{"formula": "cubic ScNi4Ga", "sg": "F-43m, No. 216", "case": "gold dopant on a nickel site (AuNi), on 1 of 16 sublattice sites", "xc": "HSE06", "density of electronic states g(E) within roughly 0.4 eV on either side of the Fermi level [states/eV per atom]": 0.514}